{"formula": "hexagonal KCuS", "sg": "P63/mmc, #194", "case": "neutral Cu-on-S antisite defect, pure-element reservoirs, 24-atom supercell", "xc": "HSE06", "remark": "doubtful: it includes the strain energy of another functional's geometry", "defect formation energy [eV]": 4.7}
{"formula": "Sc4PAsSb2", "sg": "P2/m", "case": "Te substituting for As, 1 in 4", "xc": "SCAN+rVV10", "remark": "doubtful: it includes the strain energy of another functional's geometry", "substitution energy [eV]": 0.4}
{"formula": "AlNbO4", "sg": "C2/c", "case": "(010) surface, 15.1 Å film", "xc": "r2SCAN+rVV10", "electron affinity [eV]": 4.2}
{"formula": "CdSn2I6", "sg": "C2/m", "case": "sheet, 1 layer", "xc": "LDA", "calculated band gap [eV]": 1.9}
{"formula": "hexagonal Au2Sb", "sg": "P63/mmc, #194", "case": "(11-20) slab, 4.2 Å thick layer", "xc": "MS-PBEl", "remark": "doubtful", "density of states within about 0.2 eV of the Fermi level [states/eV per atom]": 0.566}
{"formula": "monoclinic Zn3AsCl3", "sg": "Pm, #6", "xc": "r2SCAN", "calculated widest gap near the Fermi level [eV]": 1.579, "calculated gap between filled and empty levels [eV]": 1.579}
{"formula": "trigonal Ga2Al4N5P", "sg": "P3m1, #156", "case": "neutral P-on-Al antisite defect (site 4 of 4), pure-element reservoirs, 36-atom supercell", "xc": "PET-OMat-S (machine-learned potential)", "defect formation energy [eV]": 5.5}
{"formula": "rhombohedral AcFePb2O6", "sg": "R3, #146", "case": "Pb-site Bi (site 2 of 2), 1 out of 6", "xc": "N12", "remark": "doubtful: the moment doesn't fit the electron count, so bands are partly filled on this k-mesh", "net spin moment of the cell [μB]": 4.876, "largest spin moment on one atom [μB]": 3.783}
{"formula": "tetragonal Ta3MnRu2", "sg": "P4/mmm, #123", "case": "(110) slab, 4.3 Å thick layer", "xc": "HSE06", "density of states within about 0.2 eV of the Fermi level [states/eV per atom]": 0.566}
{"formula": "monoclinic In4GaAl3P8", "sg": "Cm, #8", "case": "Al-site Ge (site 2 of 2), 1 out of 6", "xc": "PBEsol", "substitution energy [eV]": 1.9}
{"formula": "V4Cr3Ga", "sg": "P4/mmm", "case": "neutral Cr-on-Ga antisite, 32-atom cell, from the pure elements", "xc": "TM", "remark": "doubtful: it includes the strain energy of another functional's geometry", "defect formation energy [eV]": 0.6}
{"formula": "MgCuP", "sg": "P63mc", "case": "(11-20) surface, 5.9 Å film", "xc": "r2SCAN+rVV10", "remark": "doubtful: the cells may differ in a second way, such as a distortion that only some of them made, so their differences needn't come from the stated change", "electron affinity [eV]": 3.4}